First-principles data

Task: estimate the r2SCAN result for monoclinic La4Ga4O4Se3S5 (Pm).
Answer: mean distance from S to its nearest neighbour 2.240 Å and mean distance from Se to its nearest neighbour 2.345 Å

Task: estimate the MACE-MPA-0 (machine-learned potential) result for monoclinic Sc6Ni2RuIr3 (C2/m).
Answer: bulk modulus 145 GPa

Task: estimate the HSE06 result for tetragonal TaAu3Zn2 (P4/mmm) (on the lattice of TaCu3Zn2).
Answer: density of states within about 0.2 eV of the Fermi level 0.266 states/eV per atom

Task: estimate the r²SCAN+rVV10 result for trigonal Zr3SSeTe4 (P3m1) (+2% biaxial strain in the (0001) plane).
Answer: lowest optical phonon at the zone centre (negative if imaginary) 18.75 cm⁻¹

Task: estimate the v2-sregTM result for orthorhombic iron disilicide (Fmmm).
Answer: net moment 0.00 μB per atom

Task: estimate the r2SCAN result for rhombohedral NaLi2BiBr6 (R-3) (+0.75% biaxial strain in the (0001) plane).
Answer: calculated band gap 3.78 eV

Q: What does PBEsol give for monoclinic Mg3Zn2O5 (C2/m) (-0.75% biaxial strain in the (010) plane)?
A: The volume is 9.4 Å³ per atom.

Q: What does HSEsol give for hexagonal WPd3 (P6_3/mmc)?
A: The lowest optical phonon at the zone centre (negative if imaginary) is 99.56 cm⁻¹.